First-principles data

Within optB86b-vdW, WCo$_{2}$Ni in P4/mmm, #123 (remark: doubtful: the average over energy may be far from the value at the Fermi level itself, and can even change the other way) is found to have an electronic DOS in a window of about ±0.4 eV centered on the Fermi energy of 0.857 states/eV per atom.
a (11$\bar{2}$0)-oriented Mg$_{2}$Pd$_{3}$Sn$_{2}$ surface in R3m, #160 (9.0 Å film) was studied in optPBE-vdW (remark: doubtful: it includes the strain energy of another functional's geometry), where its specific surface energy equals 0.95 J/m².
A (001) thin film of NaSbS$_{2}$ (about 11 Å thick) was studied in optB86b-vdW, where its conduction band minimum below the vacuum level equals 4.29 eV.
Within r2SCAN meta-GGA, a neutral Si-on-Au antisite (site 4 of 4) in Ca3Au8Si3 in P-1 (28-atom cell, from the pure elements) (remark: doubtful: it includes the strain energy of another functional's geometry) is found to have an energy of formation of 0.98 eV.